Simulation summary

Within r2SCAN, tetragonal Zn₄AlSbTe₄ [I4̄] is found to have a calculated VBM–CBM gap of 1.67 eV.
monoclinic CaMnAs₂ [P2₁/m] was studied in PBE, where its maximum magnetic moment on an individual atom equals 3.24 Bohr magnetons, its μ_0M equals 0.00 T, its absolute spin polarisation at the Fermi level equals 0.0 % and its energetic preference for ferromagnetism over the lowest-lying alternative ordering equals -218 meV per magnetic atom.